First-principles data

formula & case & theory & remark & ∫(ρ↑ − ρ↓) dV over the atom's Voronoi cell [electrons] & s-orbital spin population in the atom's PAW sphere [electrons] & p-orbital spin population in the atom's PAW sphere [electrons] & integrated d spin density inside the atomic PAW sphere [electrons] \\
\hline
Si & divacancy (VSi–VSi), charge +1, spin 1/2, about C2h symmetry, nucleus: Si with 3 Si at 2.33 to 2.34 Å, with the most spin, mean of 2 alike & HSE & the ground state is unsure; not the lowest state that a search found & 0.349 & 0.022 & 0.113 & -0.001 \\